compound & symmetry & case & theory & remark & result \\
\hline
amorphous indium gallium zinc oxide with an atomic ratio of In:Ga:Zn = 2:3:1 & - & In atom (bonded to 6 O; 2.79 Å from the defect) at interstitial H (charge -1; as a hydroxyl; nearest metals Ga at 2.4 Å, Zn at 2.6 Å, In at 2.8 Å, Ga at 3.0 Å and Ga at 3.1 Å) & r²SCAN & such values missed their lab check, which had only other elements; a learned potential made the glass; metals trap two of the electrons, and in HSE06 such forms are almost never as stable as charge +1; includes a lasting rearrangement of the glass; the sign means little, as η is near 1 & ¹¹⁵In NQCC (C_Q) -125 MHz; asymmetry parameter η of the electric field gradient tensor 0.92 \\
H_i near the Al2O3/Al0.25Ga0.75N(0001) interface & - & depth 5.1 Å in amorphous Al2O3 from interface 1 (Ga-polar (0001) Al0.25Ga0.75N/a-Al2O3), q = +1: bonded to 1 O, q = -1: bonded to 2 Al & HISS & one site in one model; a metastable level in HSE06; the H stays a proton, with its electrons on the stack's own atoms; its depth differs with its charge; the same calculation in HSE06 missed its lab check & 0/-1 CTL relative to the Al0.25Ga0.75N VBM 1.90 eV \\
the reaction C2H6* → 2 CH3* on Al/Cu-terminated η2-CuAl(001) (axes b < c < a) & - & - & RPBE//rev-vdW-DF2 & - & E_a,app (from the gas-phase reactant) 2.39 eV \\
hydroxyl-bearing (111) face of Y2O3 (bixbyite structure) with 3.1 OH per nm² in bridging sites & - & band of the rock of CH3 bonded to Si (the highest in wavenumber of 3 such; 3 modes per cell) at the reacting site after the step O-H* + SiMe3(NMe2) → O-SiMe3* + HNMe2, computational cell 1.9 nm² in area & r2SCAN+rVV10 & such values missed their lab check in r2SCAN+rVV10; the product may have lower forms & lower end of the band's harmonic frequency range 822 cm⁻¹; max. harmonic freq. in the band 848 cm⁻¹ \\
iodine loss from adsorbed SiFI2 (SiFI2* → SiFI* + I*) on the Mo/Si-terminated (110) slab of tetragonal MoSi2 & - & - & optB88-vdW//rev-vdW-DF2 & not checked against measurements & ΔE_rxn (species adsorbed separately) 0.21 eV \\
Be-doped polar orthorhombic Hf0.5Zr0.5O2 (Pca2₁) with Be on 3.12% of cation sites and charge-compensating vacancies on 1.56% of O sites & - & polar-phase (001) in-plane lattice, ε_∥ = +2%, this phase in its lowest-energy epitaxial orientation, single quasirandom Zr16Hf15BeO63 supercell & r2SCAN+rVV10 & - & cell volume normalized per cation site 34.26 Å3; mean of the two in-plane normal stresses (positive in tension) 5.4 GPa \\
the reaction CoCp(CO)* → Co(CO)* + (Cp)* on Co/Si-terminated CoSi2(110) & - & - & optB88-vdW//rev-vdW-DF2 & the same calculation in rev-vdW-DF2 missed its lab check; the path may rise further; only an estimate, as no saddle converged & barrier height from the adsorbed reactant to the transition state 1.59 eV \\
Si0.5Ge0.5(100)-(2×1), with one Cl on each dimer atom & - & N atom (bonded to 2 C and Hf, and to Si of the surface) of intact adsorbed Hf(NMe2)4, coverage 0.82 per nm² & HSE06 ΔSCF on r2SCAN+rVV10 geometries & not checked against measurements; one random arrangement of the alloy; at best metastable, as a reacted form is lower & shift of the nitrogen 1s binding energy from that of nitrogen bonded to 2 C and one Hf in tetrakis(dimethylamino)hafnium vapour 1.77 eV \\
reaction Al(MeCp)Cl2* → AlCl2* + (MeCp)* on Al-terminated D023-ZrAl3(110) & - & - & RPBE//rev-vdW-DF2 & this method puts whole depositions too far uphill & ΔE_rxn (species adsorbed separately) -0.09 eV \\
the aqueous cleavage of the Ga-N bond of Ga(OH)2(H2O)-NHGa(OH)2(H2O) (a cluster model of GaN) by H2O2 (keeping its O-O bond) & - & 3 further explicit waters, etchant at 1 mol/L, a path on which the metal first binds the new group & ωB97M-V/C-PCM//B3LYP-D4 & this method missed its lab check; the metal has fewer neighbors than in many solids, so may react far more easily than its film; the metal may hold too few waters; ωB97M-V's barriers on metals are below measured ones; forms with a further bridge, which can be much lower, were left out & Gibbs free energy of activation ΔG‡ at 25 °C for the greatest climb from the reactants or any previously reached minimum 75.5 kJ/mol; log10 of the reaction rate per bond in 1/s from the Eyring equation at 25 °C with 1 M etchant -0.4 \\
unsaturated bond on a Si atom bonded to three other Si atoms, close to the interface of HfSiO4 on Si(001) & - & 0.5 Å into the Si from interface 2, the lower (001) face of Si against HfSiO4, total charge 0, reaction: Si-H + HF → Si-F + H2 & r2SCAN+rVV10 & one path at one site in one model; not checked against measurements & forward barrier height 1.44 eV; reverse activation energy 1.94 eV; E_FS − E_IS -0.50 eV \\
aqueous hydrolysis of the silicon–nitrogen bond by H2O in silicon nitride modeled as the SiF3-NHSiH3 cluster & - & extra explicit H2O: 6, medium: pure water, mechanism: associative & r2SCAN-D4/SMD//B3LYP-D4 & this method missed its lab check & G_rel of the reactant complex (RC) at 25 °C, with the infinitely separated reactants set to zero 21.4 kJ/mol; free-energy difference at 25 °C (first intermediate, an adduct, minus separated reactants) -7.1 kJ/mol; G_rel of the 2nd TS (H transfer, 25 °C, reference: reactants at infinite separation) -7.1 kJ/mol; ΔG of the second intermediate vs. separated reactants (adduct, 25 °C) -24.5 kJ/mol; Gibbs free energy change from the separated reactants to the product complex at 25 °C -50.9 kJ/mol \\
amorphous indium gallium zinc oxide with an atomic ratio of In:Ga:Zn = 5:1:6 & - & In atom (bonded to 5 O at 2.09 to 2.20 Å), quenched, defect-free, sample ID 6 & r2SCAN with semicore states & such values missed their lab check, which had only other elements; a learned potential made the glass & ¹¹⁵In NQCC (C_Q) -142 MHz \\
reaction Rh(hfac)(CO)2* → Rh(CO)2* + hfac* on Rh(111) precovered with 2.5 I per nm² & - & 1.57 nm² cell, hfac: hexafluoroacetylacetonate & r2SCAN+rVV10//rev-vdW-DF2 & the same calculation in rev-vdW-DF2 missed its lab check on clean surfaces' barriers; the barrier may be too high, as the path starts above the reactants' lowest state; the slab's lower magnetic state isn't used & barrier height from the adsorbed reactant to the transition state 1.18 eV; E_a,app (from the gas-phase reactant) -2.94 eV \\
a-InGaO (In:Ga = 3:1) & - & O atom (bonded to 3 In and 1 Ga; 3.78 Å from the defect) at an O vacancy holding one H (charge -1; as H on metal; the missing O was bonded to 3 In and 1 Ga; nearest metals In at 1.9 Å, In at 2.0 Å, Ga at 2.1 Å, In at 2.7 Å and Ga at 3.7 Å) & r²SCAN & not checked against measurements; a learned potential made the glass; it may ionize in a larger cell; metals trap two of the electrons, and in HSE06 such forms are almost never as stable as charge +1; without the cell's charged background, about 0.2 eV higher per unit of positive charge; with the core hole its sign may differ & initial-state O 1s core-level binding energy shift relative to the O average in the defect-free film -0.06 eV; initial-state ΔBE(O 1s) vs. the same atom without the defect 0.19 eV \\
w-AlN & - & aluminum-site molybdenum, 1 × 10^20 defects per cm^3, each with charge -1 and 4 unpaired electrons, no scattering by free carriers, mean over crystal directions & PBEsol (partly with r2SCAN force constants) + T-matrix and Boltzmann transport & the same calculation in r2SCAN missed its lab check on dopants that give free carriers; the defect's scattering is probably a little low; leaves out scattering by the defect's spin or reorientation; rough, as an atom is too loosely held to be harmonic; rough, as its distortion may be an artifact of one k-point & lattice thermal conductivity at 300 K with defect scattering from force-constant changes only 113 W/m-K \\
adsorbate-free GaN(10-10) & - & ordered monolayer of the carboxylic acid C12H24O3 (R-COOH → RCOO* + H*, R = 11-hydroxyundecyl, H* on a surface anion), coverage 2.43 molecules nm⁻², 2 per surface cell & rev-vdW-DF2 & this kind of calculation missed its lab check; such changes were mostly too negative & coating-induced work function change Δφ from the vacuum level shift under flat-band conditions -1.40 eV \\
reaction NiCl* + H* → Ni* + HCl* on Al-terminated Ni2Al3(10-11) & - & - & harmonic transition-state theory on rev-vdW-DF2 & this method missed its lab check on barriers; the path's real top is probably higher; only an estimate, as no saddle converged & log10 of the forward rate constant in s⁻¹ at 200 °C, per site at unit coverages -11.3; log10 of the forward rate constant in s⁻¹ at 300 °C, per site at unit coverages -6.8; log10 of the forward rate constant in s⁻¹ at 400 °C, per site at unit coverages -3.6; log10 of the reverse reaction rate per site in s⁻¹ at unit coverages and 300 °C 12.6 \\
gaseous CoOI2 & - & name: diiodooxocobalt & binary-encounter-Bethe (BEB) theory on G0W0 levels//ωB97X-D3(BJ) & not checked against measurements; a ground state's spin is unsure & Maxwellian electron-impact ionization rate coefficient at T_e = 2 eV 5.5e-16 m³/s; Maxwellian electron-impact ionization rate coefficient at T_e = 3 eV 4.2e-15 m³/s; Maxwellian electron-impact ionization rate coefficient at T_e = 5 eV 2.5e-14 m³/s; Maxwellian electron-impact ionization rate coefficient at T_e = 10 eV 1.1e-13 m³/s \\
reaction Ru(C2H5)Cp(CO)2* → Ru(C2H5)Cp(CO)* + CO* on Ru(10-15) precovered with 11.8 H per nm² & - & slab area 1.69 × 10⁻¹⁴ cm² per cell & r2SCAN+rVV10//rev-vdW-DF2 & the same calculation in rev-vdW-DF2 missed its lab check on clean surfaces' barriers; the saddle has no imaginary mode on a rigid slab & barrier height from the adsorbed reactant to the transition state 0.18 eV; E_a,app (from the gas-phase reactant) -2.41 eV \\
amorphous In-Ga oxide (In:Ga = 1:5) & - & O atom (bonded to 1 In and 2 Ga at 1.86 to 2.20 Å) (the higher in coupling of 2 such), defect-free, quenched sample 8 & LAK on r2SCAN geometries & such values missed their lab check; a learned potential made the glass & ¹⁷O QCC (C_Q) 4.61 MHz \\
interstitial H near the HfO2/Ga-terminated GaAs(001) interface & - & 0.1 Å into the GaAs from interface 2, the lower cation-terminated (001) face of GaAs against HfO2, bonded to 1 O at charge +1, bonded to 1 Ga + 1 Hf at charge -1 & HSE & one site in one model; a metastable level; the H stays a proton, with its electrons on the stack's own atoms; this method missed its lab check; includes rebonding & trap energy E_T − E_v in GaAs band-edge reference, vertical transition 0 → -1 1.53 eV; reorganisation energy released in charge state -1 after vertical charge transition from 0 0.62 eV; configuration coordinate displacement ΔQ for the 0/-1 transition 10.8 amu^½ Å \\
amorphous indium gallium zinc oxide with an atomic ratio of In:Ga:Zn = 1:1:4 & - & Zn atom (neighbours O at 1.97, 1.99, 2.27 and 2.29 Å; H at 1.64 Å; nearest metal Ga at 2.87 Å; 1.64 Å from the defect) at interstitial H (charge -1; as H on metal; nearest metals Zn at 1.6 Å, Zn at 1.7 Å, In at 2.9 Å, In at 2.9 Å and Zn at 3.0 Å) & r²SCAN & not checked against measurements; a learned potential made the glass; usually not the lowest form at this charge; without the cell's charged background, about 0.2 eV higher per unit of positive charge; with the core hole its sign may differ & initial-state Zn 1s core-level binding energy shift relative to the Zn average in the defect-free film 0.38 eV; initial-state ΔBE(Zn 1s) vs. the same atom without the defect 0.24 eV \\
(0001) surface of β-Si3N4 bearing 6.0 NH2 and 6.0 NH per square nanometer & - & band of the Si-N stretch of NH2 bonded to Hf and Si (3 modes per cell) at the reacting site before the step N-H* + N-Hf(NH2)3* → (N)2Hf(NH2)2* + NH3 (earlier: HfCl4 binds at N-H and loses Cl as HCl, then NH3 replaces the grafted group's Cl with NH2, releasing HCl (three times)), computational cell 1.5 nm² in area & r2SCAN+rVV10 & such values missed their lab check in r2SCAN+rVV10 & lower end of the band's harmonic frequency range 787 cm⁻¹; max. harmonic freq. in the band 793 cm⁻¹ \\
amorphous SiO2 with 4.1 OH per nm² & - & band of the antisymmetric C-H stretch of CH3 bonded to O (the higher in wavenumber of 2 such; 3 modes per cell) at the reacting site after the step O-H* + O-Hf(OMe)3* → (O)2Hf(OMe)2* + MeOH (earlier: Hf(OMe)4 monomer binds at O-H and loses OMe as MeOH), 1.5 nm² cell & GGA-PBEsol & such values missed their lab check in r2SCAN+rVV10; one small patch, and a learned potential made the glass; the product may have lower forms & intensity-weighted centroid of the harmonic frequencies 2994 cm⁻¹ \\
ligand redistribution In(C2H5)Cl2(g) + Zn(C2H5)2(g) → In(C2H5)2Cl(g) + Zn(C2H5)Cl(g) & - & - & collision theory for hard spheres 5 Å across & not checked against measurements; no saddle was found, and the real rate may be far lower & decadic logarithm of an upper limit on the reaction rate constant in cm³ per molecule per second at 100 °C in the high-pressure limit -9.6; decadic logarithm of an upper limit on the reaction rate constant in cm³ per molecule per second at 200 °C in the high-pressure limit -9.6; decadic logarithm of an upper limit on the reaction rate constant in cm³ per molecule per second at 300 °C in the high-pressure limit -9.5; decadic logarithm of an upper limit on the reaction rate constant in cm³ per molecule per second at 400 °C in the high-pressure limit -9.5 \\
hydroxylated β-Ga2O3(010) surface with 5.8 terminal and 5.8 bridging OH groups per nm² & - & surface Ga atom (bonded to 4 O, and to N of the adsorbate; 1.9 Å below the adsorbate-free surface's top heavy atom) beside the adsorbed product of the step O-Sn(NMe2)3* + H2O → O-Sn(NMe2)2(OH)* + HNMe2 (earlier: Sn(NMe2)4 binds at O-H and loses NMe2 as HNMe2), adsorbed at an areal density of 0.73/nm² & r2SCAN+rVV10 & the product may have lower forms & shortest Ga–O bond length 1.90 Å; longest Ga-O bond distance 1.94 Å; r(Ga_surf–N_ads) 2.04 Å \\
HF-mediated Si-Si bond rupture of SiH(NH2)2-SiH3 in aqueous solution, a cluster model of SRN (silicon-rich nitride) & - & extra explicit waters: 3, etchant: 1 M, mechanism: associative & ωB97M-V/C-PCM//B3LYP-D4 & this method missed its lab check & G_rel of the reactant complex (RC) at 25 °C, with the infinitely separated reactants set to zero 14.2 kJ/mol; free energy of the Si–F bond-forming transition state TS1 relative to the isolated reactants at 25 °C 18.9 kJ/mol; free-energy difference at 25 °C (first intermediate, an adduct, minus separated reactants) -36.6 kJ/mol; ΔG of the second intermediate vs. separated reactants (adduct, 25 °C) 14.9 kJ/mol; Gibbs free energy of TS3 (Si-O bond formation) relative to the separated reactants at 25 °C 19.4 kJ/mol; Gibbs free energy change for forming the third intermediate (adduct) from the isolated reactants at 25 °C -60.1 kJ/mol \\
aqueous [WO2(C6H4NO2)(OH)2]⁻ & - & distorted octahedral, singlet, ligand bound by 1 carboxyl O and 1 ring N; ligand, in any protonation state: picolinate & ωB97M-V/SMD//B3LYP-D4 with no outer waters & - & W–O(carboxyl) Wiberg bond index 0.31; Wiberg bond order of the W–N(ring) bond 0.25; smallest W–O Wiberg index among the oxo groups 1.59; highest Wiberg bond index between tungsten and an oxo oxygen 1.61; minimum W–OH Wiberg bond order 0.71; largest W–O(hydroxo) Wiberg bond index 0.72 \\
4H-SiC & P63mc & pair made of silicon-site beryllium and silicon-site magnesium, 4H polytype, charge -1, spin 1/2, on the hexagonal site of Si and the hexagonal site of Si, about C1 symmetry, nucleus: Si with 4 C at 1.84 to 1.91 Å, 1.87 Å from the atom with the most spin & PBEsol on HSE06 geometries & may be spin-contaminated; the isotropic part lacks core polarization & ²⁹Si Fermi contact term 16.4 MHz; anisotropic part b of the silicon-29 hyperfine interaction (where A∥ = a + 2b) -1.66 MHz \\
InSb & F-43m & (111) surface, 18.9 Å slab, with a stepped cut in a cell of 9.27 × 9.27 Å at 60°, on one of the slab's two faces, for the Sb atom 1.49 Å below the outermost atom & r²SCAN & may depend on the slab's thickness & QTAIM atomic charge -0.55 e; shortest antimony-indium distance 2.883 Å \\
amorphous indium gallium zinc oxide with an atomic ratio of In:Ga:Zn = 1:4:1 & - & Ga atom (bonded to 4 O; 3.38 Å from the defect) at an O vacancy holding one H (charge -1; as H on metal; the missing O was bonded to 3 Ga; nearest metals Ga at 1.6 Å, Ga at 1.7 Å, Ga at 2.1 Å, Ga at 3.4 Å and Ga at 3.5 Å) & r²SCAN & not checked against measurements; a learned potential made the glass; metals trap two of the electrons, and in HSE06 such forms are almost never as stable as charge +1; without the cell's charged background, about 0.2 eV higher per unit of positive charge; with the core hole its sign may differ & initial-state Ga 1s core-level binding energy shift relative to the Ga average in the defect-free film 0.07 eV; initial-state ΔBE(Ga 1s) vs. the same atom without the defect 0.01 eV \\